Calculated properties

Crystal  Space group  Theory  Result  observed
Hg2TeS  I-42d  DFT-r2SCAN  density 7.61 g/cm3; energy relative to competing phases 26 meV atom⁻¹; total DOS at the Fermi energy 0.00 per eV per atom  -
RuO2  P42/mnm  DFT-r2SCAN  density 7.03 g/cm3; energy relative to competing phases -206 meV atom⁻¹; total DOS at the Fermi energy 0.38 per eV per atom  density 6970 kg/m³ (tetragonal, 298 K)
HfIr2  Fm-3m  DFT-r2SCAN  density 16.48 g/cm3; cohesive energy per atom 7.12 eV/atom; total DOS at the Fermi energy 0.49 per eV per atom  -
Bi3S4Cl  R3m  DFT-r2SCAN  density 5.81 g/cm3; energy relative to competing phases 31 meV atom⁻¹; cohesive energy per atom 3.00 eV/atom  -
ScZrTc4  F-43m  DFT-r2SCAN  density 8.65 g/cm3; energy relative to competing phases 32 meV atom⁻¹; cohesive energy per atom 6.11 eV/atom; total DOS at the Fermi energy 1.10 per eV per atom  -
La4Bi2Sb  I-42d  DFT-PBEsol  density 8.03 g/cm3; energy relative to competing phases 0 meV atom⁻¹; total DOS at the Fermi energy 1.18 per eV per atom  -
Cd6InSb4I3  R3  r2SCAN+rVV10  density 5.38 g/cm3; cohesive energy per atom 2.13 eV/atom  -
KBiTe2  R-3m  r2SCAN+rVV10  density 5.75 g/cm3; energy relative to competing phases -60 meV atom⁻¹; cohesive energy per atom 2.85 eV/atom  -